First-principles data

Compound; Symmetry; Functional; Result
Ag5Mg6; Immm; DFT-r2SCAN; "wavelength (dip in reflectance) 560 nm; reflectance (dip in reflectance) 71 %"
KYSe2; R-3m; r2SCAN+rVV10 shifted to the HSE06 gap; "refractive index at 589 nm (across c) 2.43; refractive index at 589 nm (along c) 2.28"
NpSrRb2O4; P2/m; r2SCAN shifted to the HSE06 gap; "refractive index at 589 nm (at 39° from c) 1.80; refractive index at 589 nm (at 21° from a) 1.91; refractive index at 589 nm (along b) 1.94"
GeSiS3; P21/c; r2SCAN+rVV10; bulk modulus 21 GPa
TlCe3; Pm-3m; DFT-r2SCAN; "unscreened plasma energy of free electrons 1.73 eV; lowest plasmon 10.20 eV; plasmonic quality −ε1/ε2 at 633 nm 0.31; sunlight absorbed by an opaque piece 37 %; daylight through a 10 nm film 22 %; mean interband ε2 from 800 to 2500 nm 53"
Cu4Pd2Ca2P5; I4/mmm; DFT-r2SCAN; "states at the Fermi level per eV per atom of its element (Ca 3d) 0.15; states at the Fermi level per eV per atom of its element (Pd 4d) 0.33; states at the Fermi level per eV per atom of its element (Cu 3d) 0.12; states at the Fermi level per eV per atom of its element (P 3p) 0.30"
CeSe4Br6; P-1; r2SCAN+rVV10 shifted to the HSE06 gap; "refractive index at long wavelengths 2.67; electronic permittivity 7.15; refractive index at 589 nm 2.85; birefringence at long wavelengths 0.644; birefringence at 589 nm 1.139; onset of direct absorption at 1 per μm 1.55 eV"
AlNS2Cl4; Pnma; r2SCAN+rVV10 shifted to the HSE06 gap; "computed onset above band gap 0.09 eV; onset of direct absorption at 10 per μm 3.19 eV; direct absorption at 589 nm 0.00 per μm; efficiency of an ideal solar cell 0.5 μm thick by direct absorption 3.4 %"
Tl4OF2; I-42m; r2SCAN+rVV10; "field gradient Vzz (F) -0.74 ×10²¹ V/m²; field gradient's asymmetry (F) 0.00"
IrCeSb; Pnma; DFT-r2SCAN; bulk modulus 114 GPa
NiTaHfP; P21/m; DFT-r2SCAN; elastic constant (C46) 17.7 GPa
SnMg3N; Pm-3m; DFT-r2SCAN; "mean Bader charge (Mg) 1.64 e; mean Bader charge (Sn) -2.41 e; mean Bader charge (N) -2.51 e"
Ni2S; C2/c; DFT-r2SCAN; "reflectance (450 nm) 43 %; reflectance (550 nm) 51 %; reflectance (633 nm) 51 %; reflectance (650 nm) 51 %"
Ga2MgBa; P21/m; DFT-r2SCAN; "electrons per atom (filled shells, Ba 5p) 6.0; band centre from the Fermi level (filled shells, Ba 5p) -13.77 eV; electrons per atom (filled shells, Ga 4s) 1.5; band centre from the Fermi level (filled shells, Ga 4s) -5.73 eV; electrons per atom (filled shells, Ga 4p) 2.8; band centre from the Fermi level (filled shells, Ga 4p) -1.83 eV"
Ta6ErCsCl18; P-31c; r2SCAN+rVV10; mean electron mass 9.70 electron masses
LaNiO3; P4/mbm; DFT-HSE06; computed gap of one spin 3.62 eV